Computed values

Pd3RuGe4 (Pm, No. 6) by LDA (remark: doubtful: it includes the strain energy of another functional's geometry) → E_f -0.46 eV atom⁻¹
(010)-oriented RhFeS4 surface (P21/c, No. 14), 5.5 Å thick by r²SCAN → workfunction 4.71 eV
Pd4Mg3As (C2/m, No. 12) by r²SCAN → electronic density of states near the Fermi level (within about 0.4 eV) 0.318 states/eV per atom
Zn2SrCs2Se4 (C2/m, No. 12) by PBEsol → E_f -1.20 eV atom⁻¹
Sr5Se4Te (I4/m, No. 87) by PBEsol → orientationally averaged effective hole mass (harmonic average) 0.392 m_0, polycrystalline shear modulus in the Voigt-Reuss-Hill approximation 27.31 GPa, Young's modulus (Voigt–Reuss–Hill average) 67.59 GPa, elastic tensor component C11 92.78 GPa, elastic tensor component C12 22.75 GPa
(110)-oriented Au4VHf surface (P4/mmm, No. 123), 9.8 Å thick by PBEsol → average nearest-neighbor distance 2.763 Å, geometric slab thickness excluding atomic radii 7.478 Å, min. internuclear distance 2.677 Å
Au2AgIn2 (Pmmn), (010) surface, 9.3 Å film by PBEsol → average nearest-neighbor distance 2.760 Å, geometric slab thickness excluding atomic radii 7.366 Å, min. internuclear distance 2.728 Å
La4InGa3O12 (P-1) by HSE06 → E_f -2.79 eV atom⁻¹
Ru2MnAs (Fm-3m, No. 225) by PET-OMat-S (machine-learned potential) → polycrystalline longitudinal sound velocity 5.436 km/s, S-wave velocity of the polycrystalline material 2.748 km/s, elastic-constant Debye temperature TD 382.4 K
Ca2BiSb (R3m) by vdW-DF3-opt2 → electronic density of states near the Fermi level (within about 0.4 eV) 0.236 states/eV per atom
Ti3MoGa2 (P4/mmm) by SevenNet-0 (machine-learned potential) (remark: without LO-TO splitting) → maximum zone-center phonon frequency (no LO-TO splitting) 223 cm⁻¹
(010)-oriented Ti5MgN6 surface (C2/m, No. 12), 4.5 Å thick by SevenNet-0 (machine-learned potential) → surface formation energy 2.86 J/m²